| Compound | Space group | Functional | Mean Bader basin volume (Zn) [Å³] | Mean Bader basin volume (Ga) [Å³] | Mean Bader basin volume (Al) [Å³] |
|---|---|---|---|---|---|
| Al₆Ga₅Zn | No. 12 | r²SCAN | 16.0 | 18.5 | 14.5 |